vdW-DF-C09 gives a neutral Cu-on-Au antisite in Pt2AuCu9 in P4/mmm (48-atom cell) a D(E) averaged from about 0.4 eV below to about 0.4 eV above EF of 0.327 states/eV per atom.
DFT-HSE06 predicts that the (110) NbPt2 surface in Immm, No. 71 (9.1 Å thick film) (remark: doubtful: it includes the strain energy of another functional's geometry) has a γ_surf of 2.02 J m-2.
DFT-r2SCAN predicts that TiV2Ir in Ama2, No. 40 has an E_form of -0.58 eV atom⁻¹.
r2SCAN+rVV10 predicts that Ru substituting for Fe in FeF3 in I41/amd (1 in 8) has a total magnetic moment per cell of 4 μ_B and a max. atomic spin moment ms of 4.151 μ_B.
DFT-r2SCAN gives tin at the tungsten position (Sn_W) in inverse trirutile WV2O6 (1 of 4 replaced) a D(E) averaged from about 0.4 eV below to about 0.4 eV above EF of 0.368 states/eV per atom, a degree of spin polarisation around EF of 98.81 %, a total magnetic moment per cell of 14 μ_B and a max. atomic spin moment ms of 1.562 μ_B.
Experiment gives Ca2GeO4 (γ, olivine type, Pnma) a density of 3.53 g/cm³. DFT-PBEsol predicts that Ca2GeO4 in Fddd, No. 70 has a lattice parameter a of 6.294 Å, a cell parameter along the b axis of 10.08 Å, a unit-cell edge length c of 12.18 Å, a mass density of 3.726 g cm⁻³, a mean nearest-neighbour (NN) spacing of 1.920 Å and an average nearest-neighbor distance around Ca (CN = 6) of 2.375 Å.
r2SCAN+D3(BJ) gives a two-dimensional (2D) nanosheet of GeSbTe in Pnna, No. 52 (1L) an electron affinity (EA) of 3.73 eV.
SevenNet-l3i5 (machine-learned potential) predicts that Mg5In in Amm2 has an E_form of -0.03 eV atom⁻¹.
DFT-r2SCAN gives zinc at the silicon position (Zn_Si) in Mn2Ni3Si in P63/mmc, No. 194 (1 of 6 replaced) a lattice parameter a of 4.783 Å, a unit-cell edge length c of 7.321 Å, a mean distance between the dopant and its 6 nearest neighbours of 2.379 Å and a per-atom volume change ΔV/V0 of 0.718 %.
rMS-RPBEl gives a two-dimensional (2D) nanosheet of OsO2Cl2 in I4/mmm, No. 139 (N = 2 layers) (remark: doubtful) a net magnetic moment μ of 0.00 μB/atom.
optPBE-vdW gives nickel at the chromium position (Ni_Cr) in CrFeAs in P-62m, No. 189 (1 of 9 replaced) (remark: not the ground state) a D(E) averaged from about 0.4 eV below to about 0.4 eV above EF of 1.029 states/eV per atom, a degree of spin polarisation around EF of 21.79 %, a total magnetic moment per cell of 17.37 μ_B and a max. atomic spin moment ms of 2.194 μ_B.
DFT-HSE06 gives InGa4As2Sb3 in I-4m2, No. 119 a calculated largest energy gap near the Fermi level of 0.405 eV and a calculated energy separation between the highest filled and lowest empty states of 0.405 eV.
DFT-HSE06 gives TaV5Ni2 in P-4m2 (remark: doubtful: it includes the strain energy of another functional's geometry) an alloy formation enthalpy from the Pm-3n parent compounds Ta3Ni and V3Ni of 29.26 meV atom⁻¹.
DFT-HSE06 gives the (001) Ca2MgO3 surface in Immm, No. 71 (14.6 Å thick film) a calculated energy band gap of 3.11 eV.
DFT-PBEsol gives a slab model of the (11-20) surface of CuFeSb (about 8 Å thick, with silver in place of the outermost copper) a D(E) averaged from about 0.2 eV below to about 0.2 eV above EF of 0.605 states/eV per atom, a degree of spin polarisation around EF of -16.21 % and a max. atomic spin moment ms of 2.504 μ_B.
DFT-PBEsol gives the (010) V5Cu surface in Cmmm, No. 65 (12.0 Å thick film) a γ_surf of 3.14 J m-2.
DFT-PBEsol gives the (110) Fe3PtNi2 surface in P4/mmm, No. 123 (3.6 Å thick film) (remark: doubtful) a degree of spin polarisation around EF of -56.60 %.
DFT-PBEsol gives Cd substituting for Al (site 1 of 3) in Ru7CuAl6 in P4/mmm (8.33% Cd) a D(E) averaged from about 0.4 eV below to about 0.4 eV above EF of 0.923 states/eV per atom.
DFT-HSE06 gives silver at the zinc position (Ag_Zn) (next to 4 Ca and 4 La) in CaLa2Zn3 in P4/mmm, No. 123 (1 of 12 replaced) a substitutional energy of -0.07 eV.
DFT-HSE06 predicts that cobalt at the carbon position (Co_C) in CN in Pnnm, No. 58 (1 of 16 replaced) has a lattice parameter a of 3.978 Å, a cell parameter along the b axis of 5.385 Å, a unit-cell edge length c of 2.382 Å, a mean distance between the dopant and its 4 nearest neighbours of 1.768 Å and a per-atom volume change ΔV/V0 of 5.106 %.
r2SCAN+D3(BJ) gives W substituting for Ta in Ta2PdS6 in C2/m (1 in 6) a substitutional energy of 1.97 eV.
DFT-r2SCAN predicts that Ta4Nb2C3 in P3m1 has a lattice parameter a of 3.118 Å and a unit-cell edge length c of 14.86 Å.
DFT-PBEsol gives TaW2 in P63/mmc, No. 194 an E_form of 0.10 eV atom⁻¹.
DFT-r2SCAN predicts that the (101) surface of Ti2Te in I4/mmm (13.0 Å film) has a D(E) averaged from about 0.2 eV below to about 0.2 eV above EF of 1.189 states/eV per atom.
DFT (LDA) predicts that Au2CuAgS8 in P2, No. 3 (remark: doubtful: it includes the strain energy of another functional's geometry) has an alloy formation enthalpy from the P2/c parent compounds AuAgS4 and AuCuS4 of 13.91 meV atom⁻¹.
DFT-r2SCAN gives iridium at the copper position (Ir_Cu) (site 1 of 3) in Cu2C3S3 in P-1, No. 2 (1 of 8 replaced) a D(E) averaged from about 0.4 eV below to about 0.4 eV above EF of 0.212 states/eV per atom.
DFT-r2SCAN gives Ba6SSe5 in C2/m, No. 12 a lattice parameter a of 8.096 Å, a cell parameter along the b axis of 14.02 Å and a unit-cell edge length c of 8.095 Å.
DFT-PBEsol predicts that a neutral gold-on-aluminum antisite (Au_Al) in MnAu2Al in P63/mmc, No. 194 (32-atom supercell, elemental reference states) (remark: doubtful) has a formation energy E_f of 1.27 eV.
DFT-HSE06 gives MnSe2O5 in C2/c, No. 15 a max. atomic spin moment ms of 4.458 μ_B.
DFT-PBEsol gives sulfur at the oxygen position (S_O) (site 1 of 4) in vesignieite BaH2Cu3V2O10 in C2/m, No. 12 (1 of 20 replaced) (remark: not the ground state) a degree of spin polarisation around EF of -21.85 %.
Experimentally, AgInSe2 (chalcopyrite, I-42d) has a Debye temperature of 138 K (single crystal). MACE-MPA-0 (machine-learned potential) gives AgInSe2 in P21, No. 4 a Debye temperature (elastic) of 149.0 K.
HISS gives tantalum at the scandium position (Ta_Sc) in ScZrGa4 in Imm2, No. 44 (dopant: Ta, 25%) a D(E) averaged from about 0.4 eV below to about 0.4 eV above EF of 0.219 states/eV per atom.